Computed values

crystal & system & method & remark & free-surface segregation energy from a substitutional site in bulk WSi2 (negative if bound) (antisite atom on the TiN fracture surface) [eV] \\
\hline
W substituting for Si at the tetragonal WSi$_2$(110)/Ti-terminated TiN(111) coincidence interface & interface area per antisite atom 0.71 nm², commensurate at 4:9 surface cells, 0.2° twist, TiN strains 1.2% / 0.4% & r2SCAN & not checked against measurements; an idealized interface, with no sites tried inside the TiN; the conductor would break within itself first & 0.24 \\